[r2SCAN meta-GGA] MgFeAl9 (space group P63/mmc): slope of ln(magnetic moment) vs. ln(volume) = 8.08, bulk modulus = 75.9 GPa
[r2SCAN meta-GGA] PdTiZr2 (space group P4/mmm, tetragonal): slope of ln(magnetic moment) vs. ln(volume) = 2.34, bulk modulus = 117 GPa
[r2SCAN meta-GGA] alpha-O2Re: slope of ln(magnetic moment) vs. ln(volume) = 2.58, bulk modulus = 225 GPa
[r2SCAN meta-GGA] Co3Hf2Mn (space group R-3m, rhombohedral): slope of ln(magnetic moment) vs. ln(volume) = 1.62, bulk modulus = 161 GPa
[r2SCAN+rVV10] Ti4SnTe8 (space group F-43m): slope of ln(magnetic moment) vs. ln(volume) = 0.41, bulk modulus = 44.1 GPa
[r2SCAN meta-GGA] Ge8V11 (space group Pnma, orthorhombic): slope of ln(magnetic moment) vs. ln(volume) = 7.71, bulk modulus = 129 GPa
[r2SCAN meta-GGA] Hf3Mn4Ta (space group P4/mmm, tetragonal): slope of ln(magnetic moment) vs. ln(volume) = 1.08, bulk modulus = 127 GPa
[r2SCAN meta-GGA] Mn2Co4GaSi (space group R-3m): slope of ln(magnetic moment) vs. ln(volume) = 0.47, bulk modulus = 217 GPa
[r2SCAN meta-GGA] MnNbSe4V (space group Cm, monoclinic): slope of ln(magnetic moment) vs. ln(volume) = 0.72, bulk modulus = 60.5 GPa
[r2SCAN meta-GGA] GeMnNi2 (space group P4/mmm, tetragonal): slope of ln(magnetic moment) vs. ln(volume) = 0.60, bulk modulus = 161 GPa
[r2SCAN meta-GGA] CFe2Ga2La (space group P4/mmm, tetragonal): slope of ln(magnetic moment) vs. ln(volume) = 1.11, bulk modulus = 118 GPa
[r2SCAN meta-GGA] Nb4FeGa (space group P4/mcc): slope of ln(magnetic moment) vs. ln(volume) = 2.39, bulk modulus = 174 GPa
[r2SCAN meta-GGA] Co3La2Ni (space group R-3m, rhombohedral): slope of ln(magnetic moment) vs. ln(volume) = 1.17, bulk modulus = 84.7 GPa
[r2SCAN meta-GGA] CoGa4Pt3Y2 (space group P-4m2, tetragonal): slope of ln(magnetic moment) vs. ln(volume) = 3.67, bulk modulus = 125 GPa
[r2SCAN meta-GGA] MnSe4Zr2 (space group C2/m, monoclinic): slope of ln(magnetic moment) vs. ln(volume) = 0.71, bulk modulus = 62.9 GPa
[r2SCAN meta-GGA] Co3Ga2Mn (space group Cmmm, orthorhombic): slope of ln(magnetic moment) vs. ln(volume) = 1.10, bulk modulus = 169 GPa
[r2SCAN meta-GGA] Hf2ZrZn9 (space group R-3m): slope of ln(magnetic moment) vs. ln(volume) = 0.66, bulk modulus = 119 GPa
[r2SCAN meta-GGA] Cr2HfPt9 (space group P4/mmm, tetragonal): slope of ln(magnetic moment) vs. ln(volume) = 0.80, bulk modulus = 239 GPa
[r2SCAN meta-GGA] Al4Fe5V (space group P4/mmm, tetragonal): slope of ln(magnetic moment) vs. ln(volume) = 0.90, bulk modulus = 158 GPa
[r2SCAN meta-GGA] IrRhTi6 (space group Cmmm, orthorhombic): slope of ln(magnetic moment) vs. ln(volume) = 1.61, bulk modulus = 158 GPa
[r2SCAN meta-GGA] CrNiV6 (space group Cmmm, orthorhombic): slope of ln(magnetic moment) vs. ln(volume) = 34.0, bulk modulus = 198 GPa
[r2SCAN meta-GGA] Co3Fe3Si2 (space group Pmmm, orthorhombic): slope of ln(magnetic moment) vs. ln(volume) = 0.53, bulk modulus = 226 GPa
[r2SCAN+rVV10] LaMgTe2 (space group Amm2, orthorhombic): slope of ln(magnetic moment) vs. ln(volume) = 1.37, bulk modulus = 43.0 GPa
[r2SCAN+U] 6H-BaCrO3 (space group P63/mmc): slope of ln(magnetic moment) vs. ln(volume) = 0.69, bulk modulus = 149 GPa